Computed values

## Dy3WO6(BO3) (space group P63)
r2SCAN results
remark: 4f levels left out
pressure derivative of the band gap: 6.7 meV/GPa
calculated bandgap volume deformation potential αV: -0.91 eV
bulk modulus: 137 GPa

## tetragonal perovskite NbKO3
r2SCAN results
pressure derivative of the band gap: 6.6 meV/GPa
calculated bandgap volume deformation potential αV: -0.79 eV
bulk modulus: 120 GPa
expt.: NbKO3 (orthorhombic, Amm2): bulk modulus = 143 GPa (300 K, isothermal, Murnaghan fit up to 12 GPa, X-ray diffraction under pressure)

## MgMn4Si8O22 (space group P1)
r²SCAN+U results
pressure derivative of the band gap: -38.8 meV/GPa
calculated bandgap volume deformation potential αV: 2.94 eV
calculated direct-gap volume deformation potential aV: 2.89 eV
logarithmic volume derivative of the magnetic moment: 0.09
bulk modulus: 75.7 GPa

## monoclinic KFeS2 (potassium iron sulfide) (space group C2/c)
r2SCAN results
pressure derivative of the band gap: -38.2 meV/GPa
calculated bandgap volume deformation potential αV: 0.74 eV
calculated direct-gap volume deformation potential aV: 0.84 eV
logarithmic volume derivative of the magnetic moment: 0.21
bulk modulus: 19.5 GPa

## trigonal Pd2ZrO6 (palladium zirconium oxide) (space group P-31m)
r2SCAN results
pressure derivative of the band gap: 11.5 meV/GPa
calculated bandgap volume deformation potential αV: -2.44 eV
calculated direct-gap volume deformation potential aV: -2.44 eV
bulk modulus: 213 GPa

## monoclinic La5W2O12 (lanthanum tungsten oxide) (space group C2/m)
r²SCAN+U results
pressure derivative of the band gap: -2.0 meV/GPa
calculated bandgap volume deformation potential αV: 0.31 eV
calculated direct-gap volume deformation potential aV: 0.31 eV
logarithmic volume derivative of the magnetic moment: 0.09
bulk modulus: 150 GPa

## Cu(AsF6)2 (space group P-1)
r²SCAN+rVV10 results
pressure derivative of the band gap: -49.0 meV/GPa
calculated bandgap volume deformation potential αV: 1.31 eV
calculated direct-gap volume deformation potential aV: 1.29 eV
logarithmic volume derivative of the magnetic moment: 0.02
bulk modulus: 26.8 GPa

## orthorhombic Mn3GeO4 (space group Pmn21)
r²SCAN+U results
pressure derivative of the band gap: -25.9 meV/GPa
calculated bandgap volume deformation potential αV: 2.25 eV
logarithmic volume derivative of the magnetic moment: 0.16
bulk modulus: 86.8 GPa

## monoclinic Al2CaSi3O10 (space group Cc)
r2SCAN results
pressure derivative of the band gap: 112 meV/GPa
calculated bandgap volume deformation potential αV: -4.20 eV
calculated direct-gap volume deformation potential aV: -4.11 eV
bulk modulus: 37.5 GPa

## RbGd2CuSe4 (space group Cmcm)
r²SCAN+rVV10 results
pressure derivative of the band gap: -36.3 meV/GPa
calculated bandgap volume deformation potential αV: 1.83 eV
calculated direct-gap volume deformation potential aV: 1.23 eV
logarithmic volume derivative of the magnetic moment: 0.01
bulk modulus: 50.4 GPa

## monoclinic Ta12MoO33 (tantalum molybdenum oxide) (space group C2)
r2SCAN results
pressure derivative of the band gap: -6.7 meV/GPa
calculated bandgap volume deformation potential αV: 1.28 eV
calculated direct-gap volume deformation potential aV: -0.91 eV
bulk modulus: 189 GPa

## orthorhombic BaTe3S6 (space group Cmc21)
r²SCAN+rVV10 results
pressure derivative of the band gap: -69.5 meV/GPa
calculated bandgap volume deformation potential αV: 1.60 eV
calculated direct-gap volume deformation potential aV: 1.16 eV
bulk modulus: 23.0 GPa